Computed values

thermal ALD of NiSi2 on Si-terminated NiSi2(111) using Ni(CO)4, Si2Cl6 and H2 in sequence, doses: 10 Pa for 2 s then 100 Pa for 10 s then 100 Pa for 10 s, with 5 s purges; a mean-field microkinetic model on RPBE//rev-vdW-DF2 (worse than guessing on published processes) (remark: this model missed its lab check; growth from the precursor alone may be false; the model has no sink for the precursor's carbon, so any that stays limits growth; saturation is unsure, as dense layers rebuild the surface; no growth of NiSi2; that may be false, as this functional puts deposition too far uphill); net Ni growth per cycle at 100 °C 0.00 atoms/nm²; net Si growth per cycle at 100 °C 0.00 atoms/nm²; net Ni growth per cycle at 200 °C 0.00 atoms/nm²; net Si growth per cycle at 200 °C 0.00 atoms/nm²; net Ni growth per cycle at 300 °C 0.00 atoms/nm²; net Si growth per cycle at 300 °C 0.00 atoms/nm²
thermal ALD of NiSi on Ni/Si-terminated NiSi(111) from Ni(iPr-amd)2, then SiH2I2, doses: 10 Pa for 2 s then 100 Pa for 10 s, with 5 s purges, iPr-amd: N,N'-diisopropylacetamidinate; a mean-field microkinetic model on rev-vdW-DF2 (worse than guessing on published processes) (remark: this model missed its lab check; growth from the precursor alone may be false; the precursor already loosens a ligand as it lands; the model has no sink for the precursor's carbon, so any that stays limits growth; some by-products' volatility is assumed; no growth of NiSi, with solid SiC favoured; that may be false, as this functional puts deposition too far uphill); net Ni growth per cycle at 400 °C 0.037 atoms/nm²; net Si growth per cycle at 400 °C 0.074 atoms/nm²
thermal ALD of Ni2Si on Ni-terminated δ-Ni2Si(100) (axes b < a < c) from Ni(iPr-dad)2, then Si2H6, doses: 10 Pa for 2 s then 100 Pa for 10 s, with 5 s purges, iPr-dad: 1,4-diisopropyl-1,4-diazabutadiene; a mean-field microkinetic model on rev-vdW-DF2 (worse than guessing on published processes) (remark: this model missed its lab check; growth from the precursor alone may be false; the model has no sink for the precursor's carbon, so any that stays limits growth; saturation is unsure, as dense layers rebuild the surface; self-limited growth, off the film's composition, with solid C favoured); net Ni growth per cycle at 200 °C 0.19 atoms/nm²; net Si growth per cycle at 200 °C 0.38 atoms/nm²